Task: estimate the r²SCAN, with independent particles result for Ca3Ru4Ge4 in I-43m, no. 217.
Answer: optical constant k of the film at 365 nm 2.05 and film RI at 365 nm 2.53